DFT results

PtSbSe [Pmn21], (100) surface, 10.2 Å film by HSE06 (remark: doubtful: it includes the strain energy of another functional's geometry) => γ_surf 0.62 J/m2